First-principles data

Cs2ZrCl6 [P-3m1]
functional: DFT (PBEsol)
G_H: 6.61 GPa
Hill-averaged Young's modulus: 16.98 GPa
C11: 28.72 GPa
C12: 9.88 GPa
C13: 5.95 GPa

IrPtSi2 [Pmn21]
functional: sX-LDA
electronic density of states near the Fermi level (within about 0.2 eV): 0.114 states/eV per atom

Ga4 Hg1 Sb4 Te1 [R3m, #160]
functional: DFT (PBEsol)
V/N: 30 Å³/atom

B1 Br1 Cd2 Cl1 K1 O3 [R3, #146]
functional: DFT (PBEsol)
C13: 14.73 GPa
C33: 21.36 GPa
C44: 4.06 GPa
Voigt-Reuss-Hill Poisson ratio ν_VRH: 0.339
polycrystalline longitudinal sound velocity: 3.255 km s⁻¹
polycrystalline transverse sound velocity: 1.605 km s⁻¹